[r2SCAN, for the best-conducting or the mean polarisation] Ra₂Pt [R3̄m, no. 166], wavelength: 633, thickness: 10: lowest plasmon energy (best-conducting or mean polarization) = 6.33 eV
[r2SCAN+rVV10] KYCdTe₃ [Cmcm, no. 63]: pressure coefficient of the mean refractive index = 55.38 10⁻³ per GPa, maximum stress-optic constant C = 46.39 per TPa, maximum acousto-optic figure of merit M2 for longitudinal waves = 272.9 10⁻¹⁵ s³/kg, largest Brillouin scattering figure of merit n⁷p²/ρv = 1799.8 10⁻⁹ m² s/kg
[HSE06] NaInCl₂ [P4/mmm, no. 123]: calculated smallest direct band-gap energy Eg,dir = 1.59 eV
[r2SCAN+rVV10] KCaSb [P4/nmm, no. 129]: magnetization M = 0.00 Bohr magnetons per atom
[r2SCAN] Zr₅Pb₃Sb [P6₃/mcm, no. 193]: volume = 23.1 Å³/atom
[r2SCAN+rVV10] SbPI₆ [R3, no. 146]: ρ_calc = 4.73 g/cc, energy above the convex hull of competing phases = 22 meV atom⁻¹, cohesive energy of the solid = 2.08 eV/atom
[r2SCAN] ordered Hf₀.₅Ti₀.₅N [P6₃/mmc, no. 194]: volume = 10.7 Å³/atom
[r2SCAN] BaAg₂SnAs [I4mm, no. 107]: electrical resistivity of a square nanowire 8 nm wide at 300 K (r2SCAN) = 51.5 μΩ cm
[r2SCAN+rVV10] RbCaF3 [Pm-3m]: ρ_calc = 3.50 g/cc, energy above the convex hull of competing phases = -7 meV atom⁻¹, cohesive energy of the solid = 4.90 eV/atom; vs experiment: density = 3.429 g/cm³ (cubic perovskite, 298 K, X-ray density)
[r2SCAN with spin-orbit coupling] K₂PdI₄ [P4/mmm, no. 123]: r2SCAN spin splitting at the conduction band minimum = 0.000 meV, VBM spin splitting (r2SCAN) = 0.000 meV, linear spin-splitting coefficient at the conduction band minimum (r2SCAN) = 0.00 eV Å, linear spin-splitting coefficient at the valence band maximum (r2SCAN) = 0.00 eV Å, valence-band-edge valley splitting calculated with r²SCAN = 0.000 meV
[PBE, from the Fermi surface] Ti₃PtN [I4/mcm, no. 140]: average plasma frequency ωp = 2.39 eV
[r2SCAN] Pb₂ZnTe₃ [R3m, no. 160]: volume = 33.5 Å³/atom
[PBEsol] Sr₂PdSiC₆ [P6̄m2, no. 187]: ρ_calc = 4.34 g/cc, DOS(EF) = 0.38 per eV per atom
[Boltzmann equation in r2SCAN] TlP₂N₃F₂ [Fdd2, no. 43], temperature: 300: r2SCAN direction-averaged lattice thermal conductivity κL at 300 K = 2.41 W/(m K), r2SCAN BTE phonon thermal conductivity κph in the direction of poorest heat conduction at 300 K = 2.22 W/(m K), lattice thermal conductivity anisotropy ratio κ_max/κ_min at 300 K (BTE, r2SCAN) = 1.20, mean phonon Γ/ω at 300 K (r2SCAN BTE) = 2.6 %, off-diagonal fraction κOD/κL at 300 K (BTE, r2SCAN) = 12 %
[r2SCAN] Y₂O₂(CN₂) [P6₃/mmc, no. 194]: m*_DOS,e = 0.85 m₀, effective electron mass mn* in the direction of lowest mass = 0.66 m₀, m*e along the heaviest axis = 1.61 m₀, energy of the next band above the CBM at the same k-point, relative to the CBM = 0.17 eV, hole DOS mass = 6.95 m₀, hole effective mass in the lightest direction = 2.36 m₀
[the Wannier-Mott model (on r2SCAN's masses and permittivity)] LiCu3O2 [Ibam]: exciton radius in the hydrogenic Wannier-Mott model = 19.9 Å, Wannier–Mott exciton Rydberg energy Ry* = 0.048 eV